First-principles data

* amorphous InGaZnO4, interstitial H (charge 0; as H on metal; nearest metals Zn at 1.9 Å, In at 2.7 Å, Ga at 2.9 Å, Ga at 3.2 Å and In at 3.2 Å): r²SCAN (remark: not checked against measurements; a learned potential made the glass; the structure isn't a minimum in HSE06; this form is never the stable one in HSE06) standard deviation of the full EPR spectrum due to In, Ga and H hyperfine splittings 21.4 mT, overall ESR hyperfine broadening from In, Ga and H nuclei (standard deviation σ, single dominant nucleus excluded) 8.3 mT, fractional spin participation ratio in a supercell of approximately 170 atoms 0.025
* amorphous indium gallium zinc oxide with an atomic ratio of In:Ga:Zn = 1:3:6, O vacancy (charge +1; the missing O was bonded to 1 Ga and 3 Zn; nearest metals Zn at 1.8 Å, Zn at 2.1 Å, Zn at 2.3 Å, Ga at 2.7 Å and Zn at 2.9 Å): r²SCAN (remark: not checked against measurements; a learned potential made the glass; this form is never the stable one in HSE06) standard deviation of the full EPR spectrum due to In, Ga and H hyperfine splittings 4.3 mT, overall ESR hyperfine broadening from In, Ga and H nuclei (standard deviation σ, single dominant nucleus excluded) 2.2 mT, fractional spin participation ratio in a supercell of approximately 150 atoms 0.049
* amorphous indium gallium zinc oxide with an atomic ratio of In:Ga:Zn = 3:1:2, interstitial H (charge 0; as H on metal; nearest metals Zn at 1.7 Å, Zn at 1.8 Å, Zn at 3.0 Å, In at 3.6 Å and In at 3.7 Å): HSE06 on r2SCAN geometries (remark: not checked against measurements; a learned potential made the glass; the structure isn't a minimum in HSE06; this form is never the stable one in HSE06) standard deviation of the full EPR spectrum due to In, Ga and H hyperfine splittings 14.2 mT, overall ESR hyperfine broadening from In, Ga and H nuclei (standard deviation σ, single dominant nucleus excluded) 11.8 mT, fractional spin participation ratio in a supercell of approximately 170 atoms 0.048
* amorphous gallium zinc oxide with an atomic Ga:Zn ratio of 1:1, O vacancy holding one H (charge 0; as H on metal; the missing O was bonded to 2 Ga and 1 Zn; nearest metals Zn at 1.8 Å, Ga at 1.9 Å, Zn at 2.5 Å, Ga at 2.8 Å and Ga at 3.3 Å): LAK on r2SCAN geometries (remark: not checked against measurements; a learned potential made the glass; this form is never the stable one in HSE06) standard deviation of the full EPR spectrum due to In, Ga and H hyperfine splittings 110.3 mT, overall ESR hyperfine broadening from In, Ga and H nuclei (standard deviation σ, single dominant nucleus excluded) 1.4 mT, fractional spin participation ratio in a supercell of approximately 160 atoms 0.034
* amorphous indium gallium zinc oxide with an atomic ratio of In:Ga:Zn = 2:3:1, O vacancy (charge +1; the missing O was bonded to 1 In and 2 Ga; nearest metals Ga at 1.7 Å, In at 2.1 Å, Ga at 2.6 Å, Ga at 2.6 Å and Ga at 3.4 Å): LAK on r2SCAN geometries (remark: not checked against measurements; a learned potential made the glass; this form is never the stable one in HSE06) standard deviation of the full EPR spectrum due to In, Ga and H hyperfine splittings 109.4 mT, overall ESR hyperfine broadening from In, Ga and H nuclei (standard deviation σ, single dominant nucleus excluded) 27.4 mT, fractional spin participation ratio in a supercell of approximately 170 atoms 0.031
* amorphous Ga-Zn oxide (Ga:Zn = 1:5), O vacancy (charge +1; the missing O was bonded to 1 Ga and 2 Zn; nearest metals Ga at 1.8 Å, Zn at 1.8 Å, Zn at 1.8 Å, Zn at 3.1 Å and Zn at 3.4 Å): HSE06 on r2SCAN geometries (remark: not checked against measurements; a learned potential made the glass; this form is never the stable one in HSE06) standard deviation of the full EPR spectrum due to In, Ga and H hyperfine splittings 42.0 mT, overall ESR hyperfine broadening from In, Ga and H nuclei (standard deviation σ, single dominant nucleus excluded) 4.6 mT, fractional spin participation ratio in a supercell of approximately 150 atoms 0.066
* amorphous indium gallium zinc oxide with an atomic ratio of In:Ga:Zn = 4:1:1, interstitial H (charge 0; as H on metal; nearest metals Zn at 1.7 Å, In at 2.7 Å, In at 2.7 Å, In at 2.8 Å and In at 3.0 Å): HSE06 on r2SCAN geometries (remark: not checked against measurements; a learned potential made the glass; this form is never the stable one in HSE06) standard deviation of the full EPR spectrum due to In, Ga and H hyperfine splittings 19.4 mT, overall ESR hyperfine broadening from In, Ga and H nuclei (standard deviation σ, single dominant nucleus excluded) 11.1 mT, fractional spin participation ratio in a supercell of approximately 170 atoms 0.024
* amorphous indium gallium oxide with an atomic In:Ga ratio of 1:5, O vacancy holding one H (charge 0; as H on metal; the missing O was bonded to 3 Ga; nearest metals Ga at 1.8 Å, Ga at 1.9 Å, Ga at 2.2 Å, Ga at 3.3 Å and In at 3.9 Å): r²SCAN (remark: not checked against measurements; a learned potential made the glass; the structure isn't a minimum in HSE06; this form is never the stable one in HSE06) standard deviation of the full EPR spectrum due to In, Ga and H hyperfine splittings 561.5 mT, overall ESR hyperfine broadening from In, Ga and H nuclei (standard deviation σ, single dominant nucleus excluded) 14.7 mT, fractional spin participation ratio in a supercell of approximately 180 atoms 0.031
* amorphous gallium zinc oxide with an atomic Ga:Zn ratio of 2:1, O vacancy (charge +1; the missing O was bonded to 2 Ga and 1 Zn; nearest metals Zn at 1.9 Å, Ga at 1.9 Å, Ga at 2.5 Å, Ga at 3.1 Å and Ga at 3.2 Å): LAK on r2SCAN geometries (remark: not checked against measurements; a learned potential made the glass; this form is never the stable one in HSE06) standard deviation of the full EPR spectrum due to In, Ga and H hyperfine splittings 72.3 mT, overall ESR hyperfine broadening from In, Ga and H nuclei (standard deviation σ, single dominant nucleus excluded) 3.2 mT, fractional spin participation ratio in a supercell of approximately 170 atoms 0.041
* amorphous In-Ga-Zn oxide (In:Ga:Zn = 1:1:2), O vacancy holding two H (charge +1; as two H on metals; the missing O was bonded to 1 In and 3 Zn; nearest metals Zn at 1.8 Å, Zn at 2.1 Å, In at 2.1 Å, Zn at 2.6 Å and Zn at 3.5 Å): LAK on r2SCAN geometries (remark: not checked against measurements; a learned potential made the glass; this form is never the stable one in HSE06) standard deviation of the full EPR spectrum due to In, Ga and H hyperfine splittings 30.5 mT, overall ESR hyperfine broadening from In, Ga and H nuclei (standard deviation σ, single dominant nucleus excluded) 10.0 mT, fractional spin participation ratio in a supercell of approximately 160 atoms 0.080
* amorphous indium gallium zinc oxide with an atomic ratio of In:Ga:Zn = 1:1:4, interstitial H (charge 0; as H on metal; nearest metals Zn at 1.8 Å, Zn at 2.0 Å, In at 2.4 Å, Zn at 2.6 Å and In at 3.0 Å): r²SCAN (remark: not checked against measurements; a learned potential made the glass; the structure isn't a minimum in HSE06; this form is never the stable one in HSE06) standard deviation of the full EPR spectrum due to In, Ga and H hyperfine splittings 12.2 mT, overall ESR hyperfine broadening from In, Ga and H nuclei (standard deviation σ, single dominant nucleus excluded) 6.3 mT, fractional spin participation ratio in a supercell of approximately 160 atoms 0.054